{"formula": "Ba2HfPbO6", "sg": "Cmmm, no. 65", "case": "constrained to the Sr2HfPbO6 lattice", "xc": "GW (G₀W₀@PBE)", "calculated E_gap [eV]": 1.41}
{"formula": "PbB2GeO6", "sg": "R-3", "xc": "GGA-PBEsol", "θ_D from the mean sound velocity [K]": 464.7}
{"formula": "MgIn2GeO6", "sg": "P-6m2, no. 187", "xc": "r²SCAN", "density [g/cm³]": 5.939, "average nearest-neighbor distance ⟨d_NN⟩ [Å]": 1.955, "a-axis lattice constant [Å]": 3.432, "c-axis length [Å]": 11.58, "mean distance d_avg of the 5 nearest atoms from the Mg site [Å]": 2.014}
{"formula": "TaMo3S5Se3", "sg": "P3m1", "case": "+2% biaxial strain in the (0001) plane", "xc": "r²SCAN+D3(BJ)", "remark": "doubtful", "maximum local spin moment [Bohr magnetons]": 0.456}
{"formula": "LuBr2", "sg": "Fm-3m, no. 225", "xc": "GGA-PBEsol", "density [g/cm³]": 7.108, "average nearest-neighbor distance ⟨d_NN⟩ [Å]": 2.939, "a-axis lattice constant [Å]": 6.788, "mean distance d_avg of the 4 nearest atoms from the Br site [Å]": 2.939}
{"formula": "Ti", "sg": "Im-3m", "experiment": "density 4.32 g/cm³ (β, high-temperature phase, measurement temperature unclear), a = 3.31 Å (β, bcc, high-temperature phase)", "xc": "r²SCAN", "density [g/cm³]": 4.439, "average nearest-neighbor distance ⟨d_NN⟩ [Å]": 2.855, "a-axis lattice constant [Å]": 3.296, "mean distance d_avg of the 8 nearest atoms from the Ti site [Å]": 2.855}
{"formula": "WMoO6", "case": "ultrathin sheet, in-plane ε_xx = ε_yy = +0.8%", "xc": "HSE06@PBE", "remark": "doubtful", "ionisation energy [eV]": 9.40}
{"formula": "GeSiCSn", "sg": "P3m1, no. 156", "xc": "GGA-PBEsol", "near-Fermi-level density of states (DOS, window half-width ≈ 0.2 eV) [states/eV per atom]": 0.073}
{"formula": "W3Mo5", "sg": "C2", "xc": "r²SCAN", "shortest W nearest-neighbour distance [Å]": 2.734, "longest W–neighbour distance in the first coordination sphere [Å]": 2.744}
{"formula": "L12 PaIr3", "case": "-2.4% (001) biaxial strain", "xc": "r²SCAN", "near-Fermi-level density of states (DOS, window half-width ≈ 0.2 eV) [states/eV per atom]": 0.441, "Fermi velocity averaged over the Fermi surface [10⁵ m/s]": 6.644, "E_strain [meV per atom]": 30.24, "average in-plane stress (σ_xx + σ_yy)/2 (tensile > 0) [GPa]": -12.55}
{"formula": "In2SbAsSeTe5", "sg": "Pm, no. 6", "case": "+2% (001) biaxial strain", "xc": "PBE+D3(BJ)", "volume [Å^3/atom]": 29.0}
{"formula": "L21 AuAgZn2", "xc": "optB88-vdW", "near-Fermi-level density of states (DOS, window half-width ≈ 0.2 eV) [states/eV per atom]": 0.246, "Fermi velocity averaged over the Fermi surface [10⁵ m/s]": 14.13}